When the palladium silicide Pd₂Si (P6̄2m, No. 189) (Fe₂P-type, uniaxial tension along [101̄0], other stress components relaxed) is calculated with r²SCAN (remark: past the first instability in r2SCAN), the true tensile stress at 20% strain is 11.8 GPa, the true tensile stress at 22.5% strain is 12.1 GPa, the true tensile stress at 25% strain is 12.1 GPa, the true tensile stress at 27.5% strain is 12.1 GPa, the true tensile stress at 30% strain is 12.1 GPa and the true tensile stress at 32.5% strain is 12.3 GPa. We ran CCSD(T)//ωB97X-D3(BJ) on the gas-phase abstraction reaction of Nb(CH₃)₃Cl₂ with NH₂ to give Nb(CH₂)(CH₃)₂Cl₂ and NH₃ (remark: the same calculation in ωB97M-V missed its lab check on transition metals' reaction enthalpies; a species has a lower, rearranged form) and found that its 298 K reaction enthalpy is -40.3 kJ mol⁻¹. We ran LDA + Kubo-Greenwood on PBEsol geometries on randomly placed Si atoms on Co sites in Co2Si (Pnma) (3.1 per 100 lattice sites, or 5% of the Co sites, begun with parallel moments, atoms at rest, averaged over directions, two spin channels in parallel) (remark: may be somewhat high, as the method gives the perfect crystal a resistivity too; spin mixing could raise it; unreliable and perhaps mostly an artifact, as the method gives even the perfect crystal a sizable resistivity; the host has few or slow carriers, so it may be off severalfold; any ferromagnetism of this host is weak, and may not be real) and found that its residual resistivity ρ0 is 126 uOhm cm and its specific residual resistivity of the defects ρ0/c is 40 μΩ cm per % of sites. We ran r2SCAN+rVV10 on the reaction Zr-O-H* + SiMe3(NMe2) → Zr-O-SiMe3* + HNMe2 (next cycle's ligand exchange; following O-H* + ZrCl4 → O-ZrCl3* + HCl and then O-ZrCl3* + H2O → O-ZrCl2(OH)* + HCl and then O-ZrCl2(OH)* + H2O → O-ZrCl(OH)2* + HCl and then O-ZrCl(OH)2* + H2O → O-Zr(OH)3* + HCl; the grafted Zr is bonded to one O and one OH of the surface) on (101) surface of α-cristobalite SiO₂ with 4.9 Q³ silanols per nm² (A_cell = 1.63 nm²) and found that its E_HOMO − E_vac of the slab before the reaction step is -7.67 eV, its vacuum-referenced LUMO level of the slab prior to the reaction is -1.26 eV, its vacuum-referenced highest occupied level of the reacted slab once any volatile product has desorbed is -7.03 eV and its E_LUMO of the reacted slab vs. vacuum (any gas-phase product removed) is -1.31 eV. When the band of the bend of NH bonded to two Si (the lower in wavenumber of 2 such; one mode per cell) at the reacting site before the step N-H* + Hf(NEtMe)4 → N-Hf(NEtMe)3* + HNEtMe on β-Si₃N₄(0001) (NH₂: 6.0 nm⁻², NH: 6.0 nm⁻²) (1.5 nm² per periodic cell) is calculated with r2SCAN+rVV10 (remark: not checked against measurements), the IR intensity per cell with the field normal to the surface is 0.2 km/mol. We ran r2SCAN-D4//ωB97X-D3(BJ) on Pd(NH₂)(hfac)(g) → Pd(NH₂)(g) + hfac(g) (hfac: hexafluoroacetylacetonato) (remark: not checked against measurements) and found that its bond cleavage energy at 0 K is 3.48 eV. We ran r²SCAN on a Ga atom (bonded to 5 O; to 4 O without the defect; 2.47 Å from the defect) at interstitial H (charge -1; as a hydroxyl; nearest metals Ga at 2.5 Å, In at 2.7 Å, Ga at 2.9 Å, In at 2.9 Å and Ga at 3.1 Å) in amorphous In-Ga-Zn-O (In:Ga:Zn = 2:3:1) (remark: not checked against measurements; a learned potential made the glass; metals trap two of the electrons, and in HSE06 such forms are almost never as stable as charge +1; without the cell's charged background, about 0.2 eV higher per unit of positive charge; with the core hole its sign may differ) and found that its Ga 1s BE shift (initial state only) vs. mean Ga BE of the defect-free film is -0.12 eV and its initial-state Ga 1s core-level shift (CLS) from the same atom's binding energy in the pristine structure is -0.02 eV. When Au on Si's site in 3C-SiC (F-43m) (net spin 1 μB at charge +2 and 2 μB at charge +1) is calculated with HISS (remark: this method missed its lab check), the (+2/+1) level relative to the valence band maximum is 0.17 eV and the (+2/+1) level's depth below the conduction band minimum is 2.58 eV.